Computed values

hexagonal ordered TiSb0.5P0.5 (space group No. 194), on the lattice of Zr2SbP / SCAN+rVV10 / density of states within about 0.2 eV of the Fermi energy: 0.478 states/eV per atom
rhombohedral GaAl5N5Sb (space group No. 146) / r2SCAN meta-GGA (remark: without LO-TO splitting) / top zone-centre optical mode: 696 cm-1
tetragonal ordered GaAs0.5Sb0.5 (space group No. 122) / DFT-LDA / ΔEf: -0.2 eV per atom
orthorhombic La2PtGe (space group No. 38) / optB88-vdW / ΔEf: -1.1 eV per atom
tetragonal TaRh2Al3 (space group No. 123) / optPBE-vdW / ΔEf: -0.8 eV per atom
trigonal RbCdGaBr6 (space group No. 149) / r2SCAN meta-GGA / lowest optical phonon frequency at Γ (imaginary shown as negative): 35.49 cm-1 / mean electronic dielectric constant ε∞: 3.096 / long-wavelength refractive index n∞ averaged over polarisation directions: 1.760 / birefringence (ne − no): -0.170
Zr4RuRh (space group P4/mmm) / SevenNet-0 (machine-learned potential) / lowest optical phonon frequency at Γ (imaginary shown as negative): 15.71 cm-1
trigonal Ca3Cd2Cu2As4 (space group No. 164), -2.25% biaxial strain in the (11-20) plane / HISS / computed band gap: 1.0 eV